crystal & functional & remark & reaction energy with each species adsorbed separately [eV] \\
\hline
breakdown of Ni(CH$_{2}$CHCH$_{2}$)(CH$_{2}$CHCH) already adsorbed on Ni/Si-terminated NiSi(111) into Ni(CH$_{2}$CHCH$_{2}$)* and CH$_{2}$CHCH* & r2SCAN+rVV10//rev-vdW-DF2 & this method puts whole depositions too far uphill & -0.68 \\